First-principles data

compound, symmetry, system, theory, remark, result
HfO2, Pca21, "B on O's site, site 4a at 0.13 0.43 0.36", r2SCAN with HSE06 band edges, further charges may be stable, N_unpaired (q = +3) 0.00; N_unpaired (q = +2) 1; N_unpaired (q = +1) 0.00; N_unpaired (q = 0) 1; N_unpaired (q = -1) 0.00; N_unpaired (q = -3) 0.00
TiBrCl, Pmn21, -, r2SCAN+U+rVV10, -, "electron affinity (EA) of a single layer 3.14 eV; monolayer thickness between outermost atomic centers 3.18 angstrom; basal spacing of the crystal 6.15 angstrom; d_min (interlayer, atom to atom) 3.78 angstrom"
Ru5Si3, Pbam, "neutral vacant ruthenium site, Wyckoff position 4g (0.16, 0.27, 0), Ru-rich limit", DFT (r2SCAN), -, formation energy 1.28 eV
Cu4CdZnSn2S8, P-42m, Li on Zn's site, hybrid DFT (HSE06), -, (−/0) thermodynamic transition level above the valence band edge 0.06 eV; (−/0) thermodynamic transition level below the conduction band edge 1.07 eV